rutile TiO$_2$ with 3 substitutional Ga_Ti and 1 interstitial Ga in 16 formula units, most stable of the configurations tested, unstressed, P1 space group / r2SCAN+rVV10 (remark: not checked against measurements; the rutile cell can't hold a distortion that may lower it) / maximum titanium offset with respect to its site in the ideal structure: 0.41 Å / maximum oxygen offset with respect to its site in the ideal structure: 0.23 Å